Computed values

At the r2SCAN level, MnZr3N5 (space group Cm) shows a mean atomic volume of 13.4 A^3/atom. At the r2SCAN level, MnPd4H (space group C222) shows a magnetic moment of 0.81 μ_B/atom. At the r²SCAN+rVV10 level, Cr2IrSe5 (space group Cm) (remark: the magnetic order is undecided) shows a max. atomic moment of 2.89 μB, a saturation magnetic polarisation Js of 0.00 T, an absolute DOS spin polarization at EF of 0.00 % and a FM stabilisation energy against the most favourable competing order of -20 meV per magnetic atom. At the rev-vdW-DF2 level, Nb3TeI6Br (space group P3m1) shows a magnetic moment of 0.00 μ_B/atom. According to r²SCAN+U, GaGeNbO6 (space group P321) (spin polarization neglected) has a mean atomic volume of 10.1 A^3/atom. According to r²SCAN+U, Cs33Ti9O34 (space group R3) has a heat of formation of -2.14 eV atom⁻¹. According to r2SCAN, K4CdAsP (space group R3m) has a ρ of 2.39 g/cm3, an energy relative to competing phases of 1 meV per atom and a cohesion energy of 2.05 eV atom⁻¹. At the r2SCAN level, RbTiCdAs2 (space group Cccm) shows a max. atomic moment of 0.82 μB, a saturation magnetic polarisation Js of 0.00 T and a FM stabilisation energy against the most favourable competing order of -3 meV per magnetic atom. At the r²SCAN+rVV10 level, LaYTeO6 (space group P2/c) shows a heat of formation of -2.80 eV atom⁻¹. At the r2SCAN level, the (211) facet of IrO3 (space group Fd-3m) shows an E_surf of 0.64 J/m². At the r2SCAN level, CaLaMgTaO6 (space group P-1) shows a bulk elastic modulus of 154 GPa. According to r2SCAN, CuGa3O5 (space group P2_1/m) has a mean atomic volume of 10.8 A^3/atom. According to r2SCAN, Ti3N2 (space group C2/m) (spin polarization neglected) has a heat of formation of -1.64 eV atom⁻¹. According to r²SCAN+U, LiYVO4 (space group Pmc2_1) has a heat of formation of -2.94 eV atom⁻¹. At the r2SCAN level, the (100) facet of FeCo3 (space group P4/mmm) shows an E_surf of 2.50 J/m². According to r2SCAN, zincblende FeAs has a ρ of 5.14 g/cm3, a cohesion energy of 3.55 eV atom⁻¹ and a total density of states (TDOS) at EF of 0.048 per eV per atom. In experiments on FeAs (Pnma), the density is 7.83 g/cm³ (298 K).